Simulation summary

We ran DFT (PBEsol) on an As_N center (site 1 of 2) in Hf4CN2 (I-4m2) (on 1 of 10 sublattice sites) and found that its cell parameter a is 4.573 Å, its c-axis length is 9.251 Å, its mean distance between the dopant and its 6 nearest neighbours is 2.482 Å and its per-atom volume change ΔV/V0 is 3.906 %.